Computed values

Crystal & System & Theory & Remark & Result \\
\hline
nitrogen interstitial close to the amorphous HfO$_{2}$/amorphous In$_{3}$GaZn$_{2}$O$_{8}$ interface & 0.6 Å into the amorphous In3GaZn2O8 from interface 2, bonded to 2 O at charge +3, bonded to 2 Hf + 1 In + 1 O at charge -1 & DFT-r2SCAN & one site in one model; the glass itself may hold the carrier; includes a wider rearrangement of the stack; not converged with the cell's size; the same calculation in HSE06 missed its lab check & transition level above valence band of amorphous In3GaZn2O8 (+3/+2) 0.61 eV; transition level above valence band of amorphous In3GaZn2O8 (+2/+1) 1.07 eV; transition level above valence band of amorphous In3GaZn2O8 (+1/0) 0.95 eV \\
carbon on the oxygen site near the interface of a-Al$_{2}$O$_{3}$ on a-In$_{3}$GaZn$_{2}$O$_{8}$ & 0.3 Å into the amorphous Al2O3 from interface 1 & DFT-r2SCAN & one site in one model; one charge is only metastable; includes a wider rearrangement of the stack; an unsure charge correction; the same calculation in HSE06 missed its lab check & transition level above valence band of amorphous In3GaZn2O8 (+6/+4) 1.74 eV \\